Simulation summary

a free-standing (112) slab of tetragonal (P42/nmc) HfO2 with 8 cation layers (HF adsorbed on both surfaces at 1 per 36 Å² each, indexed to lattice parameters 3.6, 3.6 and 5.2 Å) was studied in HSE06 on r2SCAN+rVV10 geometries (remark: not checked against measurements), where its bulk energy difference ΔE, parent phase minus monoclinic (P21/c) phase equals 154.7 meV per cation.

Within one-shot HSE06 on r2SCAN+rVV10 orbitals and geometries, a free-standing ZrO2 slab (parent phase: polar orthorhombic Pca21, orientation: (101), cation layers: 8) (polar axis: c, cell: 1x2 (74 Å²), positive face: F⁻ added, negative face: F replaces O, 1 of each per cell) (remark: not checked against measurements) is found to have a bulk energy difference ΔE, parent phase minus monoclinic (P21/c) phase of 62.4 meV per cation and an ionization energy shift with respect to the bare film (referenced to the bulk band edge, average of both faces) of 0.66 eV.